Computed values

When the aqueous cleavage of the Si-O bond of Si(OH)3-OH by H3PO4 (2 further explicit waters, etchant at 1 mol/L, associative path) is calculated with DLPNO-CCSD(T)/CBS//B3LYP-D4 plus ωB97M-V/SMD solvation (remark: this method missed its lab check), the G_rel of the reactant complex (RC) at 25 °C, with the infinitely separated reactants set to zero is 17.9 kJ/mol, the ΔG‡(TS1) vs. separated reactants (Si–O formation, 25 °C) is 49.6 kJ/mol, the relative Gibbs energy of intermediate 1 (adduct, 25 °C, separated reactants = 0) is 47.2 kJ/mol, the G(TS2) − G(separated reactants) for H transfer at 25 °C is 61.4 kJ/mol, the G_rel of intermediate 2 (adduct, 25 °C, reference: reactants at infinite separation) is 42.6 kJ/mol and the Gibbs free energy of TS3 (Si-O bond cleavage) relative to the separated reactants at 25 °C is 44.4 kJ/mol.
We ran LC-ωPBE-D3(BJ)/SMD//B3LYP-D4 on the aqueous etch step in which HF2⁻ breaks the Si-N bond of SiF2-NH in silicon nitride modeled as the ring cluster SiF2NH(SiH2NH) (microsolvated by 3 extra waters, 1 mol/L etchant, associative route) (remark: this method missed its lab check) and found that its G_rel of the reactant complex (RC) at 25 °C, with the infinitely separated reactants set to zero is 29.8 kJ/mol, its relative Gibbs energy of intermediate 1 (adduct, 25 °C, separated reactants = 0) is -6.8 kJ/mol, its relative Gibbs energy of TS2 (2 H transfers, 25 °C, separated reactants = 0) is -11.2 kJ/mol, its G_rel of intermediate 2 (adduct, 25 °C, reference: reactants at infinite separation) is -66.4 kJ/mol, its relative Gibbs energy of intermediate 3 (adduct, 25 °C, separated reactants = 0) is -67.8 kJ/mol and its Gibbs free energy of TS3 (Si-N bond cleavage) relative to the separated reactants at 25 °C is -59.9 kJ/mol.
When the oxidation of the Ge–Ge bond in the germanium cluster model Ge(GeH3)2(OH)–GeH3 by ClO⁻ in aqueous solution (one-step oxidation, [etchant] = 1 M, 3 extra explicit H2O) is calculated with PBE0-D3(BJ)/SMD//B3LYP-D4 (remark: this method missed its lab check), the G_rel of the reactant complex (RC) at 25 °C, with the infinitely separated reactants set to zero is 19.3 kJ/mol, the Gibbs energy of the transition state relative to the separated reactants (2 Ge-O bonds form, Ge-Ge breaks and O-Cl breaks, 25 °C) is 81.4 kJ/mol and the G_rel of the product complex (25 °C, reference: infinitely separated reactants) is -313.4 kJ/mol.
We ran ωB97M-V/C-PCM//B3LYP-D4 on neutral aqueous hydrolysis of GeH2(SiH3)–SiH3 (a cluster mimicking SiGe) at the Ge–Si bond (+4 explicit H2O, pure H2O, direct, no adduct) (remark: this method missed its lab check) and found that its G_rel of the reactant complex (RC) at 25 °C, with the infinitely separated reactants set to zero is 33.6 kJ/mol, its relative Gibbs energy ΔG of the intermediate (bond cleaved, incoming group bound to the central atom, 25 °C, separated reactants as zero) is 195.4 kJ/mol and its G_rel of the product complex (25 °C, reference: infinitely separated reactants) is 37.9 kJ/mol.
We ran r2SCAN-D4/SMD//B3LYP-D4 on water attack facilitated by NH3(aq) on the SiN_x model cluster Si(NHSiH3)(NH2)2-NH2 with rupture of the Si–N bond (microsolvated by 3 extra waters, 1 mol/L etchant, associative route) (remark: this method missed its lab check) and found that its G_rel of the reactant complex (RC) at 25 °C, with the infinitely separated reactants set to zero is 10.9 kJ/mol, its Gibbs free energy of the first transition state (Si-O bond formation and H transfer) relative to the separated reactants at 25 °C is 49.7 kJ/mol, its relative Gibbs energy of intermediate 1 (adduct, 25 °C, separated reactants = 0) is 50.1 kJ/mol, its G(TS2) − G(separated reactants) for H transfer at 25 °C is 45.8 kJ/mol, its G_rel of intermediate 2 (adduct, 25 °C, reference: reactants at infinite separation) is -2.8 kJ/mol and its relative Gibbs energy of intermediate 3 (adduct, 25 °C, separated reactants = 0) is -6.4 kJ/mol.
When H3PO4-induced splitting of MoO2(OH)-OMoO2OH (MoO3 model cluster) at its Mo–O bond under aqueous conditions (1 M etchant, 2 more waters treated explicitly, bond from the metal to the incoming group forms first) is calculated with ωB97M-V/C-PCM//B3LYP-D4 (remark: this method missed its lab check; includes the metal's uptake of water; the metal may hold too few waters; forms with a further bridge, which can be much lower, were left out), the G_rel of the reactant complex (RC) at 25 °C, with the infinitely separated reactants set to zero is -9.6 kJ/mol, the Gibbs free energy of the first transition state (Mo-O bond formation and H transfer) relative to the separated reactants at 25 °C is 6.1 kJ/mol, the G(first intermediate) − G(separated reactants) at 25 °C (intermediate with the bond intact and a new non-water group on the metal) is -42.6 kJ/mol, the G(TS2) − G(separated reactants) for H transfer at 25 °C is -7.6 kJ/mol, the ΔG(IM2) relative to isolated reactants (bond unbroken, new metal-bound group other than H₂O, T = 25 °C) is -14.5 kJ/mol and the Gibbs free energy of TS3 (Mo-O bond cleavage) relative to the separated reactants at 25 °C is 13.6 kJ/mol.
When neutral aqueous hydrolysis of SiH2(GeH3)–GeH3 (a cluster mimicking SiGe) at the Si–Ge bond (associative pathway in pure water, 6 extra explicit H2O) is calculated with ωB97M-V/SMD//B3LYP-D4 (remark: this method missed its lab check), the G_rel of the reactant complex (RC) at 25 °C, with the infinitely separated reactants set to zero is 23.0 kJ/mol, the relative Gibbs energy of intermediate 1 (adduct, 25 °C, separated reactants = 0) is 96.0 kJ/mol, the ΔG_TS2 relative to the free reactants (Si-Ge breaking, T = 25 °C) is 102.1 kJ/mol, the Gibbs energy of the 2nd intermediate with respect to the infinitely separated reactants at 25 °C (bond ruptured, new group attached to the centre) is 95.3 kJ/mol and the G_rel of the product complex (25 °C, reference: infinitely separated reactants) is -30.8 kJ/mol.
We ran r2SCAN-D4/SMD//B3LYP-D4 on the aqueous cleavage of the Si-N bond of Si(OH)F2-NHSiH3 (a cluster model of silicon nitride) by HO2⁻ (keeping its O-O bond) (3 further explicit waters, etchant at 1 mol/L, associative path) (remark: this method missed its lab check) and found that its G_rel of the reactant complex (RC) at 25 °C, with the infinitely separated reactants set to zero is -31.0 kJ/mol, its ΔG‡(TS1) vs. separated reactants (Si–O formation, 25 °C) is 7.8 kJ/mol, its relative Gibbs energy of intermediate 1 (adduct, 25 °C, separated reactants = 0) is -36.2 kJ/mol, its G_rel of intermediate 2 (adduct, 25 °C, reference: reactants at infinite separation) is -4.9 kJ/mol, its G(TS3, H transfer) − G(isolated reactants) at 25 °C is 0.0 kJ/mol and its relative Gibbs energy of intermediate 3 (adduct, 25 °C, separated reactants = 0) is 3.1 kJ/mol.
When HF-induced splitting of WO2(OH)-OWO2OH (WO3 model cluster) at its W–O bond under aqueous conditions (1 M etchant, 2 more waters treated explicitly, bond from the metal to the incoming group forms first) is calculated with ωB97M-V/C-PCM//B3LYP-D4 (remark: this method missed its lab check; includes the metal's uptake of water; the metal may hold too few waters; forms with a further bridge, which can be much lower, were left out), the G_rel of the reactant complex (RC) at 25 °C, with the infinitely separated reactants set to zero is -29.0 kJ/mol, the Gibbs free energy of the first transition state (W-F bond formation and H transfer) relative to the separated reactants at 25 °C is -32.4 kJ/mol, the G(first intermediate) − G(separated reactants) at 25 °C (intermediate with the bond intact and a new non-water group on the metal) is -60.1 kJ/mol, the relative Gibbs energy of TS2 (2 H transfers, 25 °C, separated reactants = 0) is -13.4 kJ/mol, the ΔG(IM2) relative to isolated reactants (bond unbroken, new metal-bound group other than H₂O, T = 25 °C) is -62.4 kJ/mol and the G_rel of the product complex (25 °C, reference: infinitely separated reactants) is -43.5 kJ/mol.
When the aqueous cleavage of the Si-O bond of Si(OSiH3)(OH)2-OSiH3 (a cluster model of SiO2) by HF2⁻ (no further explicit waters, etchant at 1 mol/L, associative path) is calculated with ωB97M-V/SMD//B3LYP-D4 (remark: this method missed its lab check; with so few waters the separated reactants lie too high, so the etchant seems too reactive), the G_rel of the reactant complex (RC) at 25 °C, with the infinitely separated reactants set to zero is -5.1 kJ/mol, the ΔG‡(TS1) vs. separated reactants (Si–F formation, 25 °C) is 26.1 kJ/mol, the ΔG(INT) vs. separated reactants (adduct, 25 °C) is 13.4 kJ/mol, the G(TS2) − G(separated reactants) for Si–O bond breaking with H transfer at 25 °C is 31.5 kJ/mol and the G_rel of the product complex (25 °C, reference: infinitely separated reactants) is 3.1 kJ/mol.
We ran ωB97M-V/SMD//B3LYP-D4 on the aqueous cleavage of the Al-O bond of Al(OH)2(H2O)-OSi(OH)3 (a cluster model of a silicate of Al) by oxalic acid (1 M etchant, 3 more waters treated explicitly, bond from the metal to the incoming group forms first) (remark: this method missed its lab check; includes the metal's uptake of water; the metal may hold too few waters; forms with a further bridge, which can be much lower, were left out) and found that its G_rel of the reactant complex (RC) at 25 °C, with the infinitely separated reactants set to zero is -34.5 kJ/mol and its ΔG‡(TS1) vs. separated reactants (Al–O formation, 25 °C) is 3.2 kJ/mol.
We ran ωB97M-V/C-PCM//B3LYP-D4 on the reaction of H3O⁺(aq) with the Sc2O3 model cluster ScF2(H2O)-OSc(OH)2(H2O) that hydrolyzes the Sc–O bond (3 more waters included explicitly, 1 mol dm⁻³ etchant, proceeds by hydrolysis) (remark: this method missed its lab check; includes the metal's uptake of water; the metal may hold too few waters; forms with a further bridge, which can be much lower, were left out) and found that its G_rel of the reactant complex (RC) at 25 °C, with the infinitely separated reactants set to zero is -173.9 kJ/mol and its ΔGTS relative to the free reactants for Sc–O bond scission at 25 °C is -114.0 kJ/mol.
We ran ωB97M-V/C-PCM//B3LYP-D4 on Si-O cleavage by aqueous H2PO4⁻ etchant in a Si(OH)3-OB(OH)2 cluster model of BSG (borosilicate glass) (microsolvated by 3 extra waters, 1 mol/L etchant, associative route) (remark: this method missed its lab check) and found that its G_rel of the reactant complex (RC) at 25 °C, with the infinitely separated reactants set to zero is -4.4 kJ/mol, its ΔG‡(TS1) vs. separated reactants (Si–O formation, 25 °C) is 14.0 kJ/mol, its ΔG(INT) vs. separated reactants (adduct, 25 °C) is 12.8 kJ/mol, its G(TS2) − G(separated reactants) for Si–O bond breaking with H transfer at 25 °C is 43.9 kJ/mol and its G_rel of the product complex (25 °C, reference: infinitely separated reactants) is 0.5 kJ/mol.
We ran ωB97M-V/SMD//B3LYP-D4 on the reaction of H3O⁺(aq) with the ZrO2 model cluster Zr(OH)3-OZr(OH)3 that hydrolyzes the Zr–O bond (6 more waters included explicitly, 1 mol dm⁻³ etchant, proceeds by hydrolysis) (remark: this method missed its lab check; includes the metal's uptake of water; the metal may hold too few waters; forms with a further bridge, which can be much lower, were left out) and found that its G_rel of the reactant complex (RC) at 25 °C, with the infinitely separated reactants set to zero is -138.9 kJ/mol, its Gibbs energy of the transition state relative to the separated reactants (Zr-O forms and Zr-O breaks, 25 °C) is -75.7 kJ/mol and its G_rel of the product complex (25 °C, reference: infinitely separated reactants) is -108.3 kJ/mol.
When the aqueous cleavage of the Si-O bond of Si(OH)2F-OSiH3 (a cluster model of SiO2) by HF2⁻ (6 further explicit waters, etchant at 1 mol/L, associative path) is calculated with LC-ωPBE-D3(BJ)/SMD//B3LYP-D4 (remark: this method missed its lab check), the G_rel of the reactant complex (RC) at 25 °C, with the infinitely separated reactants set to zero is 13.4 kJ/mol, the ΔG‡(TS1) vs. separated reactants (Si–F formation, 25 °C) is 38.5 kJ/mol, the relative Gibbs energy of intermediate 1 (adduct, 25 °C, separated reactants = 0) is 13.5 kJ/mol, the G_rel of intermediate 2 (adduct, 25 °C, reference: reactants at infinite separation) is 32.5 kJ/mol, the Gibbs free energy of TS3 (Si-O bond cleavage) relative to the separated reactants at 25 °C is 37.6 kJ/mol and the G_rel of the product complex (25 °C, reference: infinitely separated reactants) is 13.4 kJ/mol.
We ran ωB97M-V/SMD//B3LYP-D4 on aqueous Ge-Si scission with OH⁻ as the etching species (GeH2(SiH3)-SiH3 cluster for SiGe) (no extra explicit waters, [etchant] = 1 mol/L, direct path with no adduct formed) (remark: this method missed its lab check; with so few waters the separated reactants lie too high, so the etchant seems too reactive) and found that its G_rel of the reactant complex (RC) at 25 °C, with the infinitely separated reactants set to zero is 16.3 kJ/mol, its relative Gibbs energy ΔG of the intermediate (bond cleaved, incoming group bound to the central atom, 25 °C, separated reactants as zero) is 50.8 kJ/mol, its G(TS2) − G(separated reactants) for H transfer at 25 °C is 77.8 kJ/mol and its G_rel of the product complex (25 °C, reference: infinitely separated reactants) is 13.7 kJ/mol.
When H3PO4-induced splitting of WO2(OH)-OWO2OH (WO3 model cluster) at its W–O bond under aqueous conditions (1 M etchant, 2 more waters treated explicitly, bond from the metal to the incoming group forms first) is calculated with LC-ωPBE-D3(BJ)/SMD//B3LYP-D4 (remark: this method missed its lab check; includes the metal's uptake of water; the metal may hold too few waters; forms with a further bridge, which can be much lower, were left out), the G_rel of the reactant complex (RC) at 25 °C, with the infinitely separated reactants set to zero is -33.2 kJ/mol, the ΔG‡(TS1) vs. separated reactants (W–O formation, 25 °C) is -31.7 kJ/mol, the Gibbs free energy of the intermediate (bond intact, new non-water ligand on the metal) relative to the separated reactants at 25 °C is -42.5 kJ/mol, the ΔG_TS2 relative to the free reactants (W-O breaking, T = 25 °C) is -7.0 kJ/mol and the G_rel of the product complex (25 °C, reference: infinitely separated reactants) is -24.5 kJ/mol.
We ran PBE0-D3(BJ)/SMD//B3LYP-D4 on the aqueous cleavage of the Nb-N bond of NbO(OH)2-NHNbO(OH)2 (a cluster model of the oxidised surface of a nitride of Nb) by H3PO4 (3 further explicit waters, etchant at 1 mol/L, a path on which the metal first binds the new group) (remark: this method missed its lab check; includes the metal's uptake of water; the metal may hold too few waters; forms with a further bridge, which can be much lower, were left out) and found that its G_rel of the reactant complex (RC) at 25 °C, with the infinitely separated reactants set to zero is -61.3 kJ/mol, its ΔG‡(TS1) vs. separated reactants (Nb–O formation, 25 °C) is -46.6 kJ/mol, its G(first intermediate) − G(separated reactants) at 25 °C (intermediate with the bond intact and a new non-water group on the metal) is -51.1 kJ/mol, its G(TS2) − G(separated reactants) for H transfer at 25 °C is -48.2 kJ/mol, its ΔG(IM2) relative to isolated reactants (bond unbroken, new metal-bound group other than H₂O, T = 25 °C) is -94.4 kJ/mol and its Gibbs free energy of TS3 (Nb-N bond cleavage) relative to the separated reactants at 25 °C is -57.1 kJ/mol.
When the aqueous cleavage of the Si-N bond of Si(OPO(OH)2)(OH)2-NHSiH3 (a cluster model of nitride in phosphoric acid) by OH⁻ with N(CH3)4⁺ (reactants plus 3 explicit H2O, preformed etchant complex conc. 1 M, associative mechanism) is calculated with ωB97M-V/C-PCM//B3LYP-D4 (remark: this method missed its lab check), the G_rel of the reactant complex (RC) at 25 °C, with the infinitely separated reactants set to zero is -99.6 kJ/mol, the Gibbs free energy of the first transition state (Si-O bond formation and H transfer) relative to the separated reactants at 25 °C is -20.1 kJ/mol, the ΔG(INT) vs. separated reactants (adduct, 25 °C) is -103.4 kJ/mol, the ΔG_TS2 relative to the free reactants (Si-N breaking, T = 25 °C) is -97.6 kJ/mol and the G_rel of the product complex (25 °C, reference: infinitely separated reactants) is -132.1 kJ/mol.
We ran ωB97M-V/C-PCM//B3LYP-D4 on the aqueous cleavage of the Si-Si bond of SiF3-SiH2BH3⁻ (a cluster model of boron-doped silicon) by HF (3 further explicit waters, etchant at 1 mol/L) (remark: this method missed its lab check) and found that its G_rel of the reactant complex (RC) at 25 °C, with the infinitely separated reactants set to zero is 29.8 kJ/mol and its G_rel of the product complex (25 °C, reference: infinitely separated reactants) is -93.5 kJ/mol.
We ran ωB97M-V/SMD//B3LYP-D4 on the aqueous cleavage of the Ge-O bond of Ge(OH)-OGeOH (a cluster model of GeO) by H2O2 (keeping its O-O bond) (3 further explicit waters, etchant at 1 mol/L, associative path) (remark: this method missed its lab check) and found that its G_rel of the reactant complex (RC) at 25 °C, with the infinitely separated reactants set to zero is 29.3 kJ/mol, its relative Gibbs energy of intermediate 1 (adduct, 25 °C, separated reactants = 0) is -1.4 kJ/mol, its relative Gibbs energy of TS2 (3 H transfers, 25 °C, separated reactants = 0) is 34.3 kJ/mol, its G_rel of intermediate 2 (adduct, 25 °C, reference: reactants at infinite separation) is 9.4 kJ/mol and its G_rel of the product complex (25 °C, reference: infinitely separated reactants) is 2.8 kJ/mol.
We ran LC-ωPBE-D3(BJ)/SMD//B3LYP-D4 on aqueous Al-N scission with OH⁻ as the etching species (AlCl2(H2O)-NHAl(OH)2(H2O) cluster for AlN) (3 more waters included explicitly, 1 mol dm⁻³ etchant, proceeds by hydrolysis) (remark: this method missed its lab check; includes the metal's uptake of water; the metal may hold too few waters; forms with a further bridge, which can be much lower, were left out) and found that its G_rel of the reactant complex (RC) at 25 °C, with the infinitely separated reactants set to zero is -48.3 kJ/mol, its ΔGTS relative to the free reactants for Al–N bond scission at 25 °C is -8.5 kJ/mol and its G_rel of the product complex (25 °C, reference: infinitely separated reactants) is -95.6 kJ/mol.
When the aqueous cleavage of the Ge-N bond of Ge(OH)3-NHGeH3 (a cluster model of germanium oxynitride) by water (associative pathway in pure water, 3 extra explicit H2O) is calculated with LC-ωPBE-D3(BJ)/SMD//B3LYP-D4 (remark: this method missed its lab check), the G_rel of the reactant complex (RC) at 25 °C, with the infinitely separated reactants set to zero is 13.5 kJ/mol, the free energy of TS1 with respect to the isolated reactants at 25 °C (Ge–O formation with 2 H transfers) is 56.8 kJ/mol, the ΔG(INT) vs. separated reactants (adduct, 25 °C) is 0.4 kJ/mol, the ΔG_TS2 relative to the free reactants (Ge-N breaking, T = 25 °C) is 18.1 kJ/mol and the G_rel of the product complex (25 °C, reference: infinitely separated reactants) is 9.9 kJ/mol.
When aqueous H3PO4 plus H3O⁺ cleavage of the Si-O bond at Si(OH)2-O in the strained SiO2 ring model Si(OH)2O(SiH2O) (reactants plus 3 explicit H2O, preformed etchant complex conc. 1 M, associative mechanism) is calculated with LC-ωPBE-D3(BJ)/SMD//B3LYP-D4 (remark: this method missed its lab check), the G_rel of the reactant complex (RC) at 25 °C, with the infinitely separated reactants set to zero is 27.1 kJ/mol, the ΔG‡(TS1) vs. separated reactants (Si–O formation, 25 °C) is 34.3 kJ/mol, the ΔG(INT) vs. separated reactants (adduct, 25 °C) is 6.6 kJ/mol, the G(TS2) − G(separated reactants) for Si–O bond breaking with H transfer at 25 °C is 3.2 kJ/mol and the G_rel of the product complex (25 °C, reference: infinitely separated reactants) is -71.1 kJ/mol.
We ran ωB97M-V/SMD//B3LYP-D4 on F⁻-mediated scission of the Si-Si σ bond in SiH3-SiH3 in water (cluster model of silicon) (no added explicit waters, c(etchant) = 1 mol dm⁻³, via an associative pathway) (remark: this method missed its lab check; with so few waters the separated reactants lie too high, so the etchant seems too reactive) and found that its G_rel of the reactant complex (RC) at 25 °C, with the infinitely separated reactants set to zero is 12.6 kJ/mol, its ΔG‡(TS1) vs. separated reactants (Si–F formation, 25 °C) is 18.6 kJ/mol, its ΔG(INT) vs. separated reactants (adduct, 25 °C) is -27.2 kJ/mol and its G_rel of the product complex (25 °C, reference: infinitely separated reactants) is 5.7 kJ/mol.
We ran PBE0-D3(BJ)/SMD//B3LYP-D4 on the aqueous cleavage of the Si-N bond of Si(OPO(OH)2)(OH)2-NHSiH3 (a cluster model of nitride in phosphoric acid) by HF with HCl (3 further explicit waters, etchant at 1 mol/L, its parts already together, associative path) (remark: this method missed its lab check) and found that its G_rel of the reactant complex (RC) at 25 °C, with the infinitely separated reactants set to zero is -26.5 kJ/mol, its Gibbs free energy of the first transition state (Si-F bond formation and H transfer) relative to the separated reactants at 25 °C is -11.1 kJ/mol, its ΔG(INT) vs. separated reactants (adduct, 25 °C) is -59.3 kJ/mol, its ΔG_TS2 relative to the free reactants (Si-N breaking, T = 25 °C) is -37.0 kJ/mol and its G_rel of the product complex (25 °C, reference: infinitely separated reactants) is -89.3 kJ/mol.
When the SiH(SiH3)2-H + H2O2 reaction (aqueous Si-H oxidation, cluster model of Si) (1 extra explicit H2O, etchant concentration 1 mol/L, multi-step oxidative route) is calculated with ωB97M-V/C-PCM//B3LYP-D4 (remark: this method missed its lab check), the G_rel of the reactant complex (RC) at 25 °C, with the infinitely separated reactants set to zero is 35.7 kJ/mol, the ΔG‡(TS1) vs. separated reactants (Si–O formation, 25 °C) is 151.6 kJ/mol, the ΔG(INT) vs. separated reactants (adduct, 25 °C) is 146.6 kJ/mol, the Gibbs free energy of TS2 (H–O bond formation, Si–H and O–O bond cleavage) relative to the separated reactants at 25 °C is 159.5 kJ/mol and the G_rel of the product complex (25 °C, reference: infinitely separated reactants) is -382.3 kJ/mol.
We ran ωB97M-V/C-PCM//B3LYP-D4 on the aqueous cleavage of the Ge-S bond of Ge(OH)3-SGeH3 (a cluster model of sulfur-passivated germanium) by HF (microsolvated by 3 extra waters, 1 mol/L etchant, associative route) (remark: this method missed its lab check) and found that its G_rel of the reactant complex (RC) at 25 °C, with the infinitely separated reactants set to zero is 23.9 kJ/mol, its Gibbs free energy of the first transition state (Ge-F bond formation and H transfer) relative to the separated reactants at 25 °C is 43.6 kJ/mol, its relative Gibbs energy of intermediate 1 (adduct, 25 °C, separated reactants = 0) is 23.3 kJ/mol, its G(TS2) − G(separated reactants) for H transfer at 25 °C is 63.6 kJ/mol and its G_rel of intermediate 2 (adduct, 25 °C, reference: reactants at infinite separation) is 51.2 kJ/mol.
When the aqueous cleavage of the Si-H bond of Si(SiH3)3-H (a cluster model of silicon) by water (4 further explicit waters, in pure water, associative path) is calculated with r2SCAN-D4/SMD//B3LYP-D4 (remark: this method missed its lab check), the G_rel of the reactant complex (RC) at 25 °C, with the infinitely separated reactants set to zero is 25.2 kJ/mol, the free energy of TS1 with respect to the isolated reactants at 25 °C (Si–O formation with 2 H transfers) is 107.6 kJ/mol, the ΔG(INT) vs. separated reactants (adduct, 25 °C) is 110.3 kJ/mol, the Gibbs free energy of TS2 (Si–H cleavage and 2 H transfers) relative to the separated reactants at 25 °C is 111.1 kJ/mol and the G_rel of the product complex (25 °C, reference: infinitely separated reactants) is -19.8 kJ/mol.
When the aqueous cleavage of the Si-H bond of Si-H at a corner of a ten-atom cage cut from silicon and capped with H, as on a (111) face (a cluster model of silicon) by acid hydrolysis with H3O⁺ (3 additional explicit water molecules, 1 M etchant, direct pathway without adduct formation) is calculated with ωB97M-V/SMD//B3LYP-D4 (remark: this method missed its lab check; probably too high, as the hydronium must stay beside the bond), the G_rel of the reactant complex (RC) at 25 °C, with the infinitely separated reactants set to zero is 32.0 kJ/mol, the Gibbs free energy of activation for Si–O bond formation, Si–H bond cleavage and 2 H transfers at 25 °C relative to the separated reactants is 188.9 kJ/mol and the G_rel of the product complex (25 °C, reference: infinitely separated reactants) is -0.6 kJ/mol.
When the aqueous cleavage of the B-O bond of B(OH)2-OPO(OH)2 (a cluster model of borophosphosilicate glass) by water (helped by H3PO4) (microsolvated by 3 extra waters, 1 mol/L etchant, associative route) is calculated with ωB97M-V/SMD//B3LYP-D4 (remark: this method missed its lab check), the G_rel of the reactant complex (RC) at 25 °C, with the infinitely separated reactants set to zero is -9.6 kJ/mol.
When the Si(SiH3)3-H + H2O2 reaction (aqueous Si-H oxidation, cluster model of Si) (1 extra explicit H2O, etchant concentration 1 mol/L, multi-step oxidative route) is calculated with ωB97M-V/C-PCM//B3LYP-D4 (remark: this method missed its lab check), the G_rel of the reactant complex (RC) at 25 °C, with the infinitely separated reactants set to zero is 35.0 kJ/mol, the ΔG‡(TS1) vs. separated reactants (Si–O formation, 25 °C) is 153.4 kJ/mol, the ΔG(INT) vs. separated reactants (adduct, 25 °C) is 149.1 kJ/mol, the Gibbs free energy of TS2 (H–O bond formation, Si–H and O–O bond cleavage) relative to the separated reactants at 25 °C is 164.5 kJ/mol and the G_rel of the product complex (25 °C, reference: infinitely separated reactants) is -374.1 kJ/mol.